Computed values

Compound & Space group & Case & Method & Remark & Result \\
\hline
B1 ZrN & - & Sb substituting for Zr & GGA-PBEsol & not checked against measurements & relaxation volume 5.3 Å³; slope of the formation energy with tensile biaxial strain in the (001) plane -144 meV/%; slope of the formation energy with tensile strain under uniaxial stress along [100] -60 meV/% \\
gaseous GaMe2Et & - & name: ethyldimethylgallium & binary-encounter-Bethe (BEB) theory on Hartree-Fock orbitals with an ωB97M-V threshold & not checked against measurements & peak total electron-impact ionization cross section 14.8 Å²; electron energy at the peak of the ionization cross section 74 eV \\
m-HfO2 & - & Ni substituting for Hf, charge -2, spin 1, about C1 symmetry, nucleus: O with 3 Hf at 2.10 to 2.18 Å and 1 Ni at 2.29 Å, 2.29 Å from the atom with the most spin & HSE & - & isotropic ¹⁷O hyperfine coupling a -11.3 MHz; axial ¹⁷O hyperfine coupling b (A∥ = a + 2b) -2.50 MHz; quadrupole coupling eQVzz/h of ¹⁷O -0.76 MHz; field-gradient asymmetry η 0.08; net spin on the atom (in its Voronoi cell) 0.021 electrons; net s spin on the atom (in its PAW sphere) 0.003 electrons \\
a-In–Ga–Zn–O with cation ratio In:Ga:Zn = 5:1:6 & - & O atom (bonded to 1 In and 3 Zn; 3.80 Å from the defect) at an O vacancy (charge 0; the missing O was bonded to 1 In, 1 Ga and 2 Zn; nearest metals Ga at 1.5 Å, In at 2.0 Å, Zn at 2.1 Å, Zn at 2.8 Å and Zn at 2.9 Å) & HSE06 on r2SCAN geometries & such values missed their lab check; a learned potential made the glass & quadrupole coupling C_Q of ¹⁷O -4.95 MHz \\
silicon (space group Fd-3m) substitutionally doped with germanium to 2.3×10²⁰ atoms/cm³ (0.463 atomic percent) & - & periodically repeated neutral dopants, lattice constants fixed at the undoped r2SCAN values, no SOC & LAK on r2SCAN geometries & not checked against measurements; the relaxation didn't fully converge & shift of the valence band edge on doping (aligned at the host's cores) 0.003 eV; spectral weight kept by the valence band edge 100 %; share of the valence band edge on Ge 0.8 %; shift of the conduction band edge on doping (aligned at the host's cores) 0.001 eV; spectral weight kept by the conduction band edge 100 %; share of the conduction band edge on Ge 0.5 % \\
amorphous Al2O3 with 7.2 OH per nm² & - & reaction [C4H7O2]* + Mo(CO)6 → [C4H7O2]Mo(CO)5* + CO at a full inhibitor layer of butanoic acid (bound by nPrCOOH + OH* → C4H7O2* + H2O; 4.5 per nm²), less one molecule per cell,, 1.11 nm² cell & optB88-vdW//r2SCAN+rVV10 & not checked against measurements; an unconfirmed saddle; one patch of a glass that a learned potential made; the reference layer relaxed to a lower form; the slab has a lower form & transition-state energy (relative to the separated reactants) 0.51 eV; activation barrier (from the adsorbed state) 1.61 eV \\
H-transfer step from adsorbed CHNH to the Ir(111) surface, CHNH* → CNH* + H* & - & - & harmonic transition-state theory on rev-vdW-DF2 & this method missed its lab check on barriers & log10 of the forward rate constant in s⁻¹ (200 °C) 4.2; log10 of the forward rate constant in s⁻¹ (300 °C) 5.8; log10 of the forward rate constant in s⁻¹ (400 °C) 6.9; log10 of the backward rate constant in s⁻¹ (300 °C, per site at unit coverages) 3.7 \\
bare (010) surface of NiSi (space group Pnma, b < a and b < c) & - & surface Si atom (bonded to 4 Ni and Si, and to F of the adsorbate; 0.1 Å above the adsorbate-free surface's top heavy atom; one of 2 alike) beside reacted MoF6 (split into F4Mo (on Ni and Si) and 2 × F (on Si)), surface concentration Γ = 0.89 nm⁻² & PBEsol ΔSCF on r2SCAN+rVV10 geometries & its lab check passed, but had no case like this; the thin slab distorts; the surface is metastable, as it has a lower form; other products may be lower & core-level Si 2p3/2 binding energy (from the Fermi level, calibrated to one measured line) 100.26 eV; core-level Si 2p3/2 binding-energy shift (relative to the substrate's own line) 0.49 eV \\
O interstitial defect in amorphous InGaZnO4 & - & at a site where it rests at charge 0 as a peroxide ion, with O bonded to Ga at 1.85 Å, In at 2.28 Å, In at 2.29 Å, and O bonded to Zn at 1.96 Å, In at 2.22 Å & HSE06 (relaxed in HSE06) & a learned potential made the glass; not checked against measurements, and a related check on crystals missed; the RPA puts such levels lower in energy; one site in one model & transition level below conduction band (0/-2) 1.03 eV \\
gaseous Ni(C2H4)(CO) & - & name: carbonyl(ethylene)nickel & ωB97M-V without VV10//ωB97X-D3(BJ) & - & dipole moment 1.41 D \\
Si-N cleavage reaction in silicon nitride wet etching by aqueous H2PO4⁻ (model cluster Si(OH)3-NHSiH3) & - & 3 extra explicit H2O, [etchant] = 1 M, associative pathway & PBE0-D3(BJ)/SMD//B3LYP-D4 & this method missed its lab check; ωB97M-V's Si-N barriers are far below those from measured etch rates & Gibbs energy barrier at 25 °C (largest rise from the reactants or any minimum reached first) 60.3 kJ/mol; log10 of the Eyring rate per bond in s⁻¹ (25 °C, 1 mol/L of etchant) 2.2 \\
hcp Ru & P63/mmc, no. 194 & vacancy-assisted diffusion of substitutional Mg on Ru sites, path: the lowest for long-range travel & GGA-PBEsol & - & migration barrier 2.39 eV \\
initially clean TiN(100) after O-for-N substitution at 5.6 nm⁻² & - & reaction N(surface) + 1/2 O2(g) → O(surface) + 1/2 N2(g), surface unit cell of 0.71 nm² & RPBE//r2SCAN+rVV10 & not checked against measurements & mean reaction energy (from zero up to this coverage) -1.94 eV \\
α-cristobalite SiO2(101) with a surface OCH3 density of 4.9 nm⁻² & - & reaction OMe* + BuSH → SBu* + MeOH (BuSH = butanethiol), 1.63 nm² surface unit cell & HSE06-D3(BJ)//r2SCAN+rVV10 & r2SCAN+rVV10 missed its lab check on barriers & activation barrier (from the adsorbed state) 1.87 eV; transition-state energy (relative to the separated reactants) 1.37 eV \\
Br_Al defect 2.2 Å beneath the Al/Ir-terminated (110) surface of IrAl & - & - & rev-vdW-DF2 & this method missed its lab check on pure metals & substitution energy (Br taken from gaseous HBr minus ½ H2, Al returned to solid Al) 6.00 eV; segregation energy (from the like site 4.4 Å deep, negative if this site is favored) -0.90 eV \\
diamond-cubic Ge & Fd-3m, no. 227 & Si at a substitutional site next to N at a substitutional site, total magnetic moment 1 μB for q = 0 and 0 μB for q = -1 & HISS & such barriers missed their lab check, and real ones can be far lower & Marcus capture barrier (electron capture at charge 0) 0.02 eV; Marcus capture barrier (hole capture at charge -1) 0.02 eV \\
surface reaction TaCl5(ads) + AlH2(ads) → TaCl4(ads) + AlH2Cl(ads) on Al-terminated Al3Ta(110) & - & - & RPBE//rev-vdW-DF2 & this method puts whole depositions too far uphill; the program warned about an electronic state & reaction energy (each species adsorbed separately) -1.51 eV \\
amorphous TiO2 with 4.1 OH/nm² & - & MoCl5 adsorbed on a full inhibitor layer of trimethoxy(propyl)silane (bound by Si(nPr)(OMe)3 + H* → SiC5H13O2* + CH4O; 2.0 per nm²), less one molecule per cell,, 1.46 nm² surface unit cell & transition-state theory on r2SCAN+rVV10 & not checked against measurements; one patch of a glass that a learned potential made; with estimated vibrations & Arrhenius activation energy of molecular desorption (400 °C) 1.44 eV; log10 of the prefactor of molecular desorption in s⁻¹ (400 °C) 17.8; log10 of the rate constant of molecular desorption in s⁻¹ (250 °C) 3.9; log10 of the rate constant of molecular desorption in s⁻¹ (400 °C) 7.0; log10 of the rate constant of molecular desorption in s⁻¹ (550 °C) 9.0 \\
gas-phase reaction BEt3 + NH3 → BEt2(NH2) + C2H6 & - & - & PBE0-D3(BJ) & - & magnitude of the transition state's imaginary frequency 1398 cm-1; N-H distance in the transition state (breaking bond) 1.314 Å; B-C distance in the transition state (breaking bond) 1.862 Å; C-H distance in the transition state (forming bond) 1.374 Å; B-N distance in the transition state (forming bond) 1.592 Å \\
tetragonal (P42/nmc) HfO2 doped with Ca on 3.12% of the cation sites, with compensating vacancies on 1.56% and uncompensated vacancies on 1.56% of the O sites & - & fully relaxed Hf31CaO62 supercell, one special quasi-random structure & r2SCAN+rVV10 & the tetragonal cell is distorted, and is tetragonal only on average & mean Bader charge of Ca 1.59 e; mean Bader charge of Hf 2.69 e; mean Bader charge of O -1.37 e \\
an N dangling bond (backed by two Si and one Ga) near the interface of Si3N4 on the polar faces of Al0.25Ga0.75N & - & 1.4 Å into the amorphous Si3N4 from interface 1, the metal face, (0001), of Al0.25Ga0.75N against Si3N4, total charge 0, reaction: N• + H2 → N-H + H & HSE06 + transition-state theory with a kT/h prefactor & one path at one site in one model; the dangling bond's spin starts on another atom; an end point may not be fully relaxed; not checked against measurements & log10 of the zero-point-corrected forward rate per second (at 125 °C) 6.2; log10 of the zero-point-corrected forward rate per second (at 400 °C) 9.2; log10 of the zero-point-corrected reverse rate per second (at 125 °C) 6.0; log10 of the zero-point-corrected reverse rate per second (at 400 °C) 9.1 \\
Mo & Im-3m & interstitial Cl at the 1/2⟨111⟩ screw dislocation, Burgers vector 1/2⟨111⟩, line along ⟨111⟩, one defect per 8.1 Å of line & GGA-PBEsol & the same calculation in r2SCAN missed its lab check in other metals & binding energy to the dislocation (positive if they attract) 3.48 eV \\
a-In–Ga–Zn–O with cation ratio In:Ga:Zn = 1:3:2 & - & O atom (bonded to 1 Ga and 2 Zn at 1.78 to 1.96 Å), no defects, quench #3 & LAK on r2SCAN geometries & such values missed their lab check; a learned potential made the glass & quadrupole coupling C_Q of ¹⁷O 5.13 MHz \\
bixbyite-structure Y2O3(111) fluorinated to 3.1 F per nm² & - & reaction Y* + 3 F* + 3 Al(CH3)3(g) → Y vacancy + Y(CH3)3(g) + 3 AlF(CH3)2(g) at a top Y atom (originally bonded to 3 O and 3 F), surface unit cell of 1.94 nm² & rev-vdW-DF2//r2SCAN+rVV10 & r2SCAN+rVV10 missed its lab check on which materials etch & overall reaction energy per atom removed 9.68 eV \\